Simulation summary

Compound & Symmetry & System & Functional & Mean distance to the nearest neighbour [Å] & Mean distance from the Tl site to its 12 nearest neighbours [Å] \\
\hline
Tl2RbAsF6 & Fm-3m & on the lattice of Cs2RbAsF6 & HSE06 hybrid DFT & 2.382 & 3.373 \\